DFT results

compound  space group  case  method  remark  result  experiment
hexagonal Mn$_{2}$AsSb(11-20)  P-6m2, hexagonal  7.5-Å-thick slab  HISS  -  calculated bandgap energy 0.00 eV  -
β-ZrSi  Cmcm  -  r2SCAN+D3(BJ)-ATM  -  DOS within ~0.2 eV of E$_{F}$ 0.254 states/eV per atom; ⟨v$_{F}$⟩ 5.137 10⁵ m/s  -
monoclinic Pb$_{2}$CdO$_{2}$I$_{2}$  C2/m, monoclinic  two-dimensional (2D) nanosheet, 2-layer  DFT-r2SCAN  -  CBM effective mass 0.35 mₑ  -
MgMnAu2  P4/mmm  (110) surface, 11.3 Å film  MACE-MPA-0 (machine-learned potential)  -  surface energy 0.79 J m-2  -
tetragonal Fe$_{2}$Pt  I4$_{1}$/amd, tetragonal  -  EV93  -  DOS within ~0.4 eV of E$_{F}$ 0.877 states/eV per atom; near-E$_{F}$ spin polarization -55.41 %; highest spin magnetic moment among all atomic sites 2.834 μB  -
triclinic Ba$_{2}$SrCaSe$_{3}$S  P1, triclinic  -  DFT-r2SCAN  -  mean atomic volume 31.6 A^3/atom  -
Pt$_{3}$Ni  -  (100) surface slab, film thickness ~8 Å  WC  -  magnetic moment per atom 0.28 μB/atom  -
trigonal Hf$_{4}$S$_{3}$Se$_{4}$Te  P3m1, trigonal  Zr incorporated on the Hf sublattice (site 2 of 4), doped with 25% zirconium  DFT (LDA)  -  DOS within ~0.4 eV of E$_{F}$ 0.199 states/eV per atom  -
GaAl3As4  I-42m  neutral As vacancy, 32-atom cell, from the pure elements  MACE-MPA-0 (machine-learned potential)  -  energy of formation 3.26 eV  -
VHfTaC3  I4mm  (110) surface, 6.6 Å film  HSE03  -  DOS within ~0.2 eV of E$_{F}$ 0.258 states/eV per atom  -
tetragonal AgCuIn$_{2}$Te$_{4}$(100)  I-42m, tetragonal  12.6-Å-thick slab  DFT (LDA)  -  calculated minimum direct band gap 0.190 eV  -
hexagonal Mg$_{2}$RuSn  P6$_{3}$/mmc, hexagonal  -  r2SCAN+SOC  doubtful: it includes the strain energy of another functional's geometry  formation energy per atom -0.18 eV/atom  -
monoclinic IrPtNi$_{2}$Si$_{4}$  Pm, monoclinic  As incorporated on the Si sublattice (next to 2 Ir, 2 Ni, 2 Pt and 2 Si), doped with 6.25% arsenic  TPSS  -  DOS within ~0.4 eV of E$_{F}$ 0.288 states/eV per atom  -
cubic TiRhCu$_{4}$  F-43m, cubic  neutral Ti antisite on the Rh site, 24-atom supercell, referenced to the pure elements  DFT-HSE06  doubtful: it includes the strain energy of another functional's geometry  energy of formation 1.32 eV  -
A15 Mo$_{3}$Si  Pm-3n, cubic  Rh incorporated on the Mo sublattice, 1/24 substitution  DFT (LDA)  doubtful: it includes the strain energy of another functional's geometry  substitution energy E$_{sub}$ 0.79 eV  -
tetragonal AuAg$_{8}$(110)  I4/mmm, tetragonal  12.2-Å-thick slab  DFT-r2SCAN  -  mean nearest-neighbor separation 2.879 angstrom; vertical distance between the film's topmost and bottommost nuclei 10.19 angstrom; shortest interatomic distance d$_{min}$ 2.868 angstrom  -
tetragonal TiAu$_{8}$  I4/mmm, tetragonal  neutral Au vacancy defect (next to 10 Au and 2 Ti), 27-site supercell, μ_Au at the Au-rich limit  PET-OMat-S (machine-learned potential)  -  energy of formation 0.65 eV  -
monoclinic Mo$_{2}$Rh$_{2}$Pt$_{5}$  C2/m, monoclinic  -  DFT-PBEsol  without LO-TO splitting  highest-frequency Γ mode without LO–TO splitting 204 1/cm  -
hexagonal Ca$_{3}$MnGa$_{3}$Ge$_{2}$  P-62m, hexagonal  -  DFT-PBEsol  -  formation energy per atom -0.43 eV/atom  -
orthorhombic Ba$_{3}$Pb$_{5}$  Cmcm, orthorhombic  Ag incorporated on the Pb sublattice (11-fold site), 1/20 substitution  DFT-PBEsol  -  substitution energy E$_{sub}$ 0.97 eV  -
orthorhombic TaMo$_{11}$Ir$_{4}$  Immm, orthorhombic  near configuration  DFT-HSE06  doubtful: it includes the strain energy of another functional's geometry  pair binding energy (negative = bound) 0.397 eV  -
monoclinic Pt$_{4}$S$_{3}$Se$_{3}$Te$_{2}$  Cm, monoclinic  two-dimensional (2D) nanosheet, 2-layer  r2SCAN+D3(BJ)  doubtful  E$_{vac}$ − E$_{CBM}$ 5.34 eV  -
rhombohedral CsLaSTe(11-20)  R3m, rhombohedral  4.5-Å-thick slab  optB88-vdW  doubtful: it includes the strain energy of another functional's geometry  surface energy 0.46 J m-2  -
CuAgAl12  C2/m  -  GAM  -  DOS within ~0.4 eV of E$_{F}$ 0.362 states/eV per atom  -
cubic Ba$_{2}$As  Fm-3m, cubic  neutral Ba antisite on the As site, 24 atoms/cell  DFT-r2SCAN  -  DOS within ~0.4 eV of E$_{F}$ 0.692 states/eV per atom  -
tetragonal TaMo$_{7}$  P4/mmm, tetragonal  neutral Mo antisite on the Ta site, 32 atoms/cell  DFT-r2SCAN  -  average displacement of first-nearest-neighbor atoms away from the defect site -0.024 angstrom; largest displacement of a host atom 0.024 angstrom  -
Mg2Pd4Sn3  -  (001) film, about 9 Å thick ({0001} on the underlying hexagonal axes)  optB88-vdW  -  electron work function 4.72 eV  -
orthorhombic W$_{5}$Mo$_{3}$  Pmm2, orthorhombic  neutral W vacancy defect (site 1 of 5), 32 atoms/cell  DFT-r2SCAN  -  average displacement of first-nearest-neighbor atoms away from the defect site -0.027 angstrom; largest displacement of a host atom 0.032 angstrom  -
B₂CNdRh₂  I4/mmm, no. 139  -  PBEsol+DMFT  -  highest long-lived on-site d-electron moment in the paramagnetic (PM) phase 0.025 μB; largest instantaneous d-shell magnetic moment 1.226 μB; quasiparticle mass enhancement 1.052  -
orthorhombic Sr$_{3}$As$_{2}$(010)  Immm, orthorhombic  11.9-Å-thick slab  DFT-HSE06  -  E$_{vac}$ − E$_{CBM}$ 2.56 eV  -
hexagonal Fe$_{6}$Ge$_{2}$P(10-10)  P-62m, hexagonal  10.9-Å-thick slab  DFT-HSE06  -  DOS within ~0.2 eV of E$_{F}$ 0.288 states/eV per atom; near-E$_{F}$ spin polarization 1.97 %; highest spin magnetic moment among all atomic sites 3.099 μB  -
monoclinic FeF$_{2}$  C2/m, monoclinic  -  DFT-r2SCAN  not the ground state  magnetic moment per atom 1.33 μB/atom  FeF2 (amorphous): saturation moment per atom 1.3 μB (film, approximate; saturated at high field, below 21 K, magnetization)